Computed values

rev-vdW-DF2 gives Ca2MnI6 [P-31m] a lowest optical phonon frequency at Γ (imaginary shown as negative) of 33.47 1/cm.
LAK predicts that Mg2LuSbO6 [R3] (on the lattice of Mg2ScSbO6) has a direction-averaged hole mass mh (harmonic mean) of 2.962 m0.